DFT results

At the DFT (PBEsol) level, a 2D slab of TiSn2Se6 (ε_biax = +2% in plane) shows an E_vac − E_VBM of 5.8 eV. According to WC, a 2D slab of ordered MoS1.5Te0.5 (remark: doubtful) has an E_vac − E_VBM of 6.0 eV. According to HSE06 hybrid DFT, a 2D slab of neptunium triiodide (NpI3) has an E_vac − E_VBM of 5.8 eV. According to WC, a 2D slab of ordered PbS0.5Se0.5 (remark: doubtful) has an E_vac − E_VBM of 4.3 eV.